First-principles data

r²SCAN+rVV10 predicts that As1 Bi3 Te2 [C2/c, No. 15] has a D_calc of 8.60 g/cc, a formation energy with respect to competing phases of 121 meV per atom, an atomisation energy per atom of 2.67 eV/atom and a DOS at EF of 0.47 per eV per atom.